Calculated properties

[DFT-r2SCAN] Zn₂TeSe (#156): reciprocal of the direction-averaged inverse hole effective mass = 0.288 m_e
[GFN1-xTB (tight binding)] W4S5Se3 (Pm), +2% biaxial strain in the (001) plane (remark: doubtful: it relaxed to a cell whose proportions differ from the given one's by over 8%): reciprocal of the direction-averaged inverse hole effective mass = 0.624 m_e, ΔE vs. the undeformed cell = 9.468 meV/atom, average in-plane stress (tensile positive) = 4.151 GPa
[DFT-r2SCAN] gallium iodide (Ga₄I₇) (#166): reciprocal of the direction-averaged inverse hole effective mass = 1.123 m_e
[TPSS] PbS₂O₅ (#14), +3% equibiaxial strain in (001): reciprocal of the direction-averaged inverse hole effective mass = 1.747 m_e
[PW91] Cd₄SeTe₃ (#8), -2.4% equibiaxial strain in (100): reciprocal of the direction-averaged inverse hole effective mass = 0.152 m_e, ΔE vs. the undeformed cell = 8.488 meV/atom, average in-plane stress (tensile positive) = -1.696 GPa
[DFT-PBEsol] In3GaO6 (R3), -0.75% biaxial strain in the (0001) plane (remark: doubtful): reciprocal of the direction-averaged inverse hole effective mass = 1.579 m_e
[DFT-PBEsol] Zr₂SnSiO₈ (#119), -1% equibiaxial strain in (001): reciprocal of the direction-averaged inverse hole effective mass = 2.721 m_e
[LDA+U] lithium zinc phosphate (LiZnPO₄) (#82): reciprocal of the direction-averaged inverse hole effective mass = 2.746 m_e